C₂₀H₁₄O₂ in P1̄ by r2SCAN+rVV10 → average partial charge on carbon by Bader partitioning 0.07 e, average partial charge on hydrogen by Bader partitioning 0.07 e, average partial charge on oxygen by Bader partitioning -1.18 e
TlGa(SeO4)2 in C2/m by r2SCAN meta-GGA → average partial charge on thallium by Bader partitioning 0.89 e, average partial charge on gallium by Bader partitioning 2.12 e, average partial charge on selenium by Bader partitioning 3.00 e, average partial charge on oxygen by Bader partitioning -1.13 e
La₂NBr₂F in Ibam by r2SCAN meta-GGA → average partial charge on lanthanum by Bader partitioning 2.01 e, average partial charge on nitrogen by Bader partitioning -1.65 e, average partial charge on bromine by Bader partitioning -0.76 e, average partial charge on fluorine by Bader partitioning -0.84 e
Mg4PtBi in C2/c by r2SCAN meta-GGA → average partial charge on magnesium by Bader partitioning 1.44 e, average partial charge on platinum by Bader partitioning -3.29 e, average partial charge on bismuth by Bader partitioning -2.47 e